{"formula": "Re6C2N", "sg": "Cmcm, No. 63", "case": "(001) surface plane", "xc": "r²SCAN", "electron work function [eV]": 5.90}
{"formula": "Tm3Rh2Ge2", "sg": "Pbcm", "case": "(100) surface", "xc": "r²SCAN", "electron work function [eV]": 3.30}
{"formula": "intermetallic V6TcRh", "sg": "I4/mmm, No. 139", "case": "(112) surface plane", "xc": "r²SCAN", "electron work function [eV]": 4.03}
{"formula": "scandium zirconium telluride (ScZrTe4)", "sg": "P2/m, No. 10", "case": "(100) surface plane", "xc": "r²SCAN", "electron work function [eV]": 5.67}
{"formula": "hafnium titanium ruthenium germanide (HfTiRu4Ge2)", "sg": "R-3m, No. 166", "case": "(01-18) surface plane", "xc": "r²SCAN", "electron work function [eV]": 4.27}
{"formula": "ZrGe2", "sg": "Cmcm", "case": "(021) surface", "xc": "r²SCAN", "electron work function [eV]": 4.67}
{"formula": "zirconium lead oxide (Zr5Pb3O)", "sg": "P6_3/mcm, No. 193", "case": "(10-12) surface plane", "xc": "r²SCAN", "electron work function [eV]": 3.93}
{"formula": "NbMoAs2S4", "sg": "P2_1/c, No. 14", "case": "(001) surface plane", "xc": "PBEsol", "electron work function [eV]": 6.11}
{"formula": "L12 Fe3Ge", "case": "(211) surface plane", "xc": "r²SCAN", "electron work function [eV]": 4.46}
{"formula": "intermetallic Ti2TcAl", "sg": "Cmcm, No. 63", "case": "(310) surface plane", "xc": "r²SCAN", "electron work function [eV]": 3.50}
{"formula": "ScAg12", "sg": "Im-3", "case": "(310) surface", "xc": "r²SCAN", "electron work function [eV]": 4.30}
{"formula": "Ni3Rh2CdGa4Pb", "sg": "P4/nmm, No. 129", "case": "(001) surface plane, without spin polarization", "xc": "r²SCAN", "electron work function [eV]": 4.06}
{"formula": "vanadium cobalt boride (VCoB3)", "sg": "Cmcm, No. 63", "case": "(131) surface plane, without spin polarization", "xc": "r²SCAN", "electron work function [eV]": 4.90}
{"formula": "intermetallic Ni3Pt2", "sg": "P-1, No. 2", "case": "(101) surface plane", "xc": "r²SCAN", "electron work function [eV]": 4.72}
{"formula": "B2 IrGa", "case": "(210) surface plane", "xc": "r²SCAN", "electron work function [eV]": 4.73}
{"formula": "intermetallic Ba2Pt", "sg": "R-3m, No. 166", "case": "(0001) surface plane", "xc": "r²SCAN+rVV10", "electron work function [eV]": 2.62}